1. Fe2Se3 (Pmmn): DFT (r2SCAN) shear modulus 9 GPa, Young's modulus 22 GPa
2. Ca2Hf7O16 (R-3): DFT (r2SCAN) shear modulus 99 GPa, Young's modulus 254 GPa
3. CdGaBiSe (P3m1): r2SCAN+D4 shear modulus 20 GPa, Young's modulus 52 GPa
4. zircon-type HoVO4: DFT (r2SCAN) shear modulus 56 GPa, Young's modulus 149 GPa
5. CrN (F-43m): DFT (r2SCAN) shear modulus 97 GPa, Young's modulus 253 GPa [expt.: CrN (B1-NaCl, Fm-3m): Young's modulus 400 GPa]
6. perovskite DyVO3: r2SCAN+U shear modulus 90 GPa, Young's modulus 237 GPa
7. Mg2Nb2VO8 (C2/c): r2SCAN+U shear modulus 67 GPa, Young's modulus 176 GPa
8. VMnRuAl (F-43m): DFT (r2SCAN) shear modulus 106 GPa, Young's modulus 261 GPa
9. RuCuZn2 (Fm-3m): DFT (r2SCAN) shear modulus 61.8 GPa, Young's modulus 166 GPa
10. MnScF7 (Imma): r2SCAN+U shear modulus 20 GPa, Young's modulus 49 GPa
11. Sr2TiReO6 (Fm-3m): DFT (r2SCAN) shear modulus 106 GPa, Young's modulus 269 GPa
12. LaMn2Au4 (I4/mmm): DFT (r2SCAN) shear modulus 34 GPa, Young's modulus 93 GPa